Calculated properties

cinnabar-type CdTe (No. 152), Sb-on-Te substitution, 1 of 12 replaced by PBE -> lattice constant a 4.643 Å, lattice constant c 10.35 Å, mean distance from the doped site to its 4 nearest neighbours 2.804 Å, change in volume per atom -0.226 %